Q: What does HISS give for an O vacancy with added 2 H near the interface of amorphous La2O3 on amorphous SiO2 (1.6 Å into the amorphous SiO2 from interface 1) (remark: one site in one model; a metastable level in HSE06; the passivant doesn't stay bonded at the defect; the defect moves or rebonds away from this site; an unsure charge correction; its depth differs with its charge; the same calculation in HSE06 missed its lab check)?
A: The thermodynamic transition level ε(+4/+2) relative to the valence band maximum of amorphous La2O3 is 3.78 eV.